Compound  Symmetry  Functional  V/N [Å3/atom]
WMo<sub>2</sub>O<sub>6</sub> (tungsten molybdenum oxide)  #60  r²SCAN+U  11.7
Ca<sub>2</sub>FeOsO<sub>6</sub> (calcium iron osmium oxide)  #36  r²SCAN+U  11.4